Computed values

When lithium hexafluoroaurate (space group R-3, No. 148) is calculated with r2SCAN, the D_calc is 5.44 g/cc, the energy relative to the most stable decomposition products is -121 meV per atom and the cohesion energy is 2.92 eV per atom.
We ran HSE (32% exact exchange) on Sn in Al18Ga28In2N48 and found that its energy relative to the unstrained binaries is 29 meV per cation.
When a (0001)-oriented MgBiLiCl6 surface (space group P312, No. 149) (against: GaAs) is calculated with HSE06, with the vacuum from r2SCAN+rVV10, the HSE06 ionisation potential (IP) is 8.26 eV and the HSE06 electron affinity is 3.67 eV.
We ran VASP (PBEsol with hybrid band edges) on CdTe:As ([As] = 10^19.2 cm⁻³, growth temperature 1000 °C, anion share 0.55) and found that its log10 hole carrier concentration (cm-3) is 18.42, its log₁₀(compensating charge density/cm⁻³) is 18.79 and its dopant chemical potential relative to saturation is 0.242 eV.
When ScTbP2 (space group R-3m, No. 166) is calculated with r2SCAN, the D_calc is 5.28 g/cc, the energy relative to the most stable decomposition products is 21 meV per atom and the density of states at the Fermi level is 0.09 per eV per atom.
When the (01-12) surface of PbZnF6 (space group R-3) is calculated with band alignment in G0W0 (on r2SCAN's bands), the G0W0 ionization potential is 12.24 eV and the electron affinity from one-shot GW is 6.82 eV.
When Al6Sc (space group Cmmm, No. 65) is calculated with r2SCAN, the theoretical band gap is 0.00 eV.
We ran our DFT code (r2SCAN) on BP:Be ([Be] = 10^18 cm⁻³, growth temperature 1100 °C, anion share 0.7) and found that its log10 hole carrier concentration (cm-3) is 17.82, its acceptor transition level relative to the VBM is 0.0727 eV and its dopant chemical potential relative to saturation is -0.289 eV.
When TlHfTeSe (space group P3m1) is calculated with r2SCAN, the heat of formation is -0.89 eV per atom.
When In2O3: In2O3 with 2 F and 1 H added, in charge state −1, structure ea7b2f is calculated with our DFT code (PBEsol), the energy referenced to the starting point is 0.08 eV.
We ran PBE on a (100)-oriented LuLa3 surface (space group Pm-3m, No. 221) and found that its surface energy per unit area is 0.81 J/m2.
When YTeCl (space group P2_1/m, No. 11) is calculated with vdW-DF-cx, the heat of formation is -1.83 eV per atom.
When the (001) surface of TaS2Cl2 (space group P-1) is calculated with HSE06, with the vacuum from r2SCAN+rVV10, the HSE06 ionisation potential (IP) is 5.83 eV and the HSE06 electron affinity is 3.43 eV.
We ran r2SCAN+rVV10 on SmNa3Br6 (space group R-3, No. 148) and found that its heat of formation is -1.92 eV per atom.
We ran PET-MAD on a (001)-oriented RhNdSi surface (space group P4/nmm, No. 129) and found that its MLIP molecular adsorption energy of N2 (MLIP-relaxed structures) is -1.25 eV.
When complex of a 4-fold coordinated vacancy with neighboring Ti and Mg atoms in polar HfO2 under Δμ(O) = −4.5 eV conditions is calculated with VASP (PBEsol, Makov-Payne), the trap depth Et for the first electron is 1.29 eV and the U parameter of the defect centre is 0.527 eV.